* WN (space group Pnma): MS-PBEl (remark: doubtful: it includes the strain energy of another functional's geometry) energy relative to the Cm phase 176.3 meV atom⁻¹